When W2TlCsO8 (space group P-3m1) is calculated with r²SCAN, the electrons per atom (filled shells, W 5d) is 3.2, the band centre from the valence band top (filled shells, W 5d) is -3.05 eV, the electrons per atom (filled shells, O 2p) is 4.8 and the band centre from the valence band top (filled shells, O 2p) is -1.59 eV.
We ran r²SCAN on AlZn3Ca2Ge4 (space group P-4m2) and found that its electrons per atom (filled shells, Zn 3d) is 9.9, its band centre from the Fermi level (filled shells, Zn 3d) is -8.13 eV, its electrons per atom (filled shells, Al 3p) is 2.2, its band centre from the Fermi level (filled shells, Al 3p) is -5.25 eV, its electrons per atom (filled shells, Ge 4s) is 1.6 and its band centre from the Fermi level (filled shells, Ge 4s) is -8.96 eV.